Simulation summary

formula & case & method & remark & result \\
\hline
a free-standing (100) film of 6 cation layers cut from polar orthorhombic (Pca21) HfO2 & polar axis c, with 1 H2O taken up on each face per 25 Å² cell & r²SCAN+rVV10 & not checked against measurements; sensitive to the arrangement of H; the k-mesh can miss a band edge & depth of the bulk conduction band minimum below the mean vacuum level of the two faces 2.24 eV \\
free-standing Hf0.5Zr0.5O2 slab (parent phase: polar orthorhombic Pca21, orientation: (001), cation layers: 6) & polar axis c, Hf and Zr in alternate planes, with 1 × (O replaced by N on the positive face and O replaced by F on the negative face) per 26 Å² cell & HSE06 on r²SCAN+rVV10 geometries & not checked against measurements; the k-mesh can miss a band edge & bulk-referenced electron affinity (positive polarization face) 3.18 eV; bulk-referenced electron affinity (negative polarization face) 2.62 eV \\
free-standing ZrO2 slab (parent phase: polar orthorhombic Pca21, orientation: (110), cation layers: 7) & bulk polarization along c, pristine surfaces & r²SCAN+rVV10 & not checked against measurements; the k-mesh can miss a band edge & electron affinity χ referenced to the bulk CBM on the side with the higher vacuum level 1.87 eV; bulk-based EA of the surface with the lower E_vac 1.72 eV \\
a free-standing (101) film of 6 cation layers cut from rutile (P42/mnm) TiO2 & bare & one-shot HSE06 on r²SCAN+rVV10 orbitals and geometries & not checked against measurements; one-shot gaps come out too wide in this compound; the k-mesh can miss a band edge & average electron affinity (EA) of the top and bottom surfaces 3.67 eV; calculated bandgap (counting any surface states) 4.00 eV \\